{"formula": "Li2La4AgAuO4Se4", "sg": "I-42m", "xc": "MACE-MPA-0 (machine-learned potential)", "polycrystalline shear wave velocity [km/s]": 2.100, "elastic-constant Debye temperature T_D [K]": 259.7}